tetragonal Ba2ZnGe2O7 (P-421m), (101) surface by band alignment in G0W0 (on r2SCAN's bands) (remark: about 1.2 eV less on a face of like energy) → barrier for electrons from CdTe by G0W0 at the most stable face 3.01 eV
rock-salt HfN (Fm-3m), no spin by r2SCAN+rVV10 → formation energy -2.0 eV/atom; vs measured: HfN (B1, Fm-3m): formation enthalpy -88.2 kcal/mol, or -1.91 eV/atom (298 K)